Calculated properties

DFT-PBE run on orthorhombic CuSbF4 in Cmmm, no. 65, at a pressure of 8 GPa finished: cell volume per atom = 14 A^3/atom